Within r²SCAN+rVV10//rev-vdW-DF2, CH3 adsorbed on Al-terminated θ-CuAl2(001) precovered with 2.2 Me-amd per nm² (1.83 nm² cell, Me-amd: N,N'-dimethylacetamidinate) (remark: the same calculation in rev-vdW-DF2 missed its lab check on clean surfaces; the layer has a lower arrangement that the search missed) is found to have an adsorption energy E_ads (negative = bound) of -2.19 eV.
Fe_6 on single-layer MoTe2 (unreacted with the surface) was studied in rev-vdW-DF2 (remark: the same calculation in r2SCAN+rVV10 missed its lab check; a larger cell may hold a lower, longer shape; the flat form isn't level), where its energy difference between heaped or upright and flat-lying structures (former minus latter) equals -0.85 eV.
A Ti atom (bonded to 3 N at 2.03 to 2.08 Å, 1 O at 2.37 Å and 1 Si at 2.54 Å; bonded to the added Si; in the electrode's outer plane that the polarization points towards) at Si on Hf's site (2.0 Å into the orthorhombic Hf0.5Zr0.5O2 from the electrode's outer plane that the polarization points towards) in a stack of TiN(111)/o-Hf0.5Zr0.5O2/TiN(111) heterostructure with extra O at an areal density of 5.6 nm⁻² was studied in r²SCAN (remark: one small model of the interface; the oxide has a head-to-head domain wall; includes a wider rearrangement of the stack; atoms move off their sites), where its Bader atomic charge QB(Ti) in the electronic ground state equals 1.49 e.
Within PBEsol on r²SCAN geometries, the recoil ejection of SiHO2 from the surface of H-capped Si0.5Ge0.5(100)-(2×1) surface (one H per dimer atom) to which 6.5 O per nm² have been added (kick along the outward normal to the group SiHO2 as a whole with ligands that it shared with its neighbours, which has 1 Si-O, 1 O-Ge and 1 O-Si bonds to the surface and whose Si lies 1.21 Å below the highest atom, 1.22 nm² cell at 0 K) (remark: not checked against measurements) is found to have an unrelaxed removal energy of neutral SiHO2 (all atoms fixed) of 11.58 eV.
An O atom (bonded to 2 Ga and 1 Zn; 3.38 Å from the defect) at an O vacancy with one H 3.7 Å away (charge -1; as H on metal; the missing O was bonded to 1 Ga and 3 Zn; the metals nearest to the vacant site are Ga at 1.3 Å, Ga at 1.7 Å, Zn at 2.3 Å, Zn at 3.3 Å and Zn at 3.4 Å) in amorphous In-Ga-Zn oxide (In:Ga:Zn = 1:3:6) was studied in r²SCAN (remark: such values missed their lab check; a learned potential made the glass; metals trap two of the electrons, and in HSE06 such forms are almost never as stable as charge +1), where its ¹⁷O NMR quadrupolar coupling parameter C_Q equals 4.83 MHz and its ηQ equals 0.39.
A freestanding 5.08 nm (100) film of TiN in Fm-3m, No. 225 (24-layer slab at 300 K, current in the [001] direction) was studied in r²SCAN (remark: not checked against measurements), where its conductance per unit width in the ballistic limit (Fermi energy shifted by -0.2 eV) equals 67.5 G₀/nm, its conductance per unit width in the ballistic limit (Fermi energy shifted by -0.1 eV) equals 70.3 G₀/nm, its conductance per unit width in the ballistic limit (Fermi energy shifted by +0.1 eV) equals 74.4 G₀/nm and its conductance per unit width in the ballistic limit (Fermi energy shifted by +0.2 eV) equals 76.8 G₀/nm.
Sn substituting for Zn near the a-Al2O3/a-InGaZn4O7 interface (0.3 Å deep in the a-Al2O3 layer measured from interface 2, bonded to 3 O) was studied in HSE (remark: one site in one model; a metastable level; this method missed its lab check), where its ε(+2/+1) − E_VBM, a-InGaZn4O7 equals 2.10 eV, its EC − Et (+2/+1, a-InGaZn4O7) equals 0.38 eV, its ε(+2/+1) − E_VBM, a-Al2O3 equals 2.18 eV, its EC − Et (+2/+1, a-Al2O3) equals 3.25 eV, its ε(+1/0) − E_VBM, a-InGaZn4O7 equals 1.69 eV and its EC − Et (+1/0, a-InGaZn4O7) equals 0.78 eV.
Within rev-vdW-DF2, SiH2I2 adsorbate on tetragonal MoSi2(112) (Si termination) precovered with (CH3)3CN at 2.4 nm⁻² (surface cell area 1.65 nm²) is found to have an iodine–silicon bond length in the adsorbate of 2.46 Å and a r_max(Si–H), adsorbate-internal bonds of 1.49 Å.
The ligand transfer F* + In(CH3)3 → CH3* + InF(CH3)2, which hands CH3 to a top Al atom (originally bonded to 5 F) on 5-coordinate surface site on α-AlF3(01-12) (1.92 nm² surface cell) was studied in r²SCAN+rVV10 (remark: not checked against measurements), where its adsorption energy before reaction (negative if bound) equals -1.90 eV, its net reaction energy including product desorption, relative to the separated reactants equals 1.51 eV, its reaction energy with products still adsorbed, relative to the separated reactants equals -1.43 eV and its desorption energy of the gaseous reaction product equals 2.94 eV.
Within r²SCAN ΔSCF on r²SCAN+rVV10 geometries, an O atom (bonded to C, and to Zr of the surface) of intact adsorbed acetone on (-111)-oriented monoclinic ZrO2 after surface hydroxylation (4.5 × 10¹⁴ OH/cm² in bridging sites) (surface coverage 0.75 nm⁻²) (remark: not checked against measurements; a bond of the surface opens) is found to have a core-level O 1s binding-energy shift (relative to O bonded to C in gaseous acetone) of -2.51 eV, an initial-state part of the O 1s shift (relative to O bonded to C in gaseous acetone) of -0.40 eV and a final-state (screening) part of the O 1s shift (relative to O bonded to C in gaseous acetone) of -2.11 eV.
Within DD-RSH-CAM, a Li-on-Al substitution (LiAl) in Al7BN8 in Cm, No. 8 (atomically ordered alloy, substitution at the 4b Wyckoff site, 4 neighbouring N atoms, average site–N distance 1.90 Å) (remark: a charge may not be stable) is found to have a (2+/+) level relative to the valence band maximum of 1.37 eV and a (2+/+) level's depth below the conduction band minimum of 4.53 eV.
Si on C's site near the interface of nitrided SiO2 on the polar faces of 4H-SiC (3.1 Å into the 4H-SiC from interface 2, the C face, (000-1), of 4H-SiC against nitrided SiO2, at a site bonded to 4 Si) was studied in HSE (remark: one site in one model; this method missed its lab check), where its isotropic C-13 hyperfine parameter of the atom with the largest spin population, charge +1 equals 100.1 MHz.
Within GGA-PBEsol, the band of the antisymmetric Hf-Cl stretch of Cl bonded to Hf (one mode per cell) at the reacting site after the step Ta-O-H* + HfCl4 → Ta-O-HfCl3* + HCl (earlier: TaCl5 binds at O-H and loses Cl as HCl, then H2O replaces the grafted group's Cl with OH, releasing HCl (four times)) on low-cristobalite SiO2(101) (single-silanol coverage: 4.9 nm⁻²) (cell area 1.6 nm²) (remark: not checked against measurements; the product may have lower forms; less sure, as it couples to atoms that were held) is found to have an infrared band strength per cell for out-of-plane polarisation of 2.6 km/mol.
Zn2SnO4 (P4122) with 6.25% of the Sn atoms replaced by Hf (7.7×10²⁰ cm⁻³) (without spin-orbit coupling, periodic arrangement of neutral dopant atoms, undoped bulk r2SCAN cell dimensions) was studied in LAK on r²SCAN geometries (remark: not checked against measurements), where its number of delocalized host-band carriers per dopant atom equals 0.00.
A F–Zr defect pair (FO–ZrAl) in alpha-Al2O3 in R-3c, No. 167 (-1 charge state, S = 1/2, symmetry close to C1) was studied in r²SCAN on HSE06 geometries, where its combined contribution of all aluminum atoms to the net spin magnetisation equals 0.15 electrons, its combined contribution of all fluorine atoms to the net spin magnetisation equals 0.07 electrons, its combined contribution of all oxygen atoms to the net spin magnetisation equals 0.21 electrons and its combined contribution of all zirconium atoms to the net spin magnetisation equals 0.57 electrons.
Within rev-vdW-DF2, the reaction MoH2Cp2* → MoH2(cyclo[CCHCHCHCH])(Cp)* + H* on Mo(111) (remark: this method missed its lab check; an adsorbate's ring lies on the surface, and has nearly left its metal; it probably has a faster way to split; only an estimate, as no saddle converged; further bonds break past the saddle) is found to have an activation energy from the adsorbed reactant of 1.25 eV.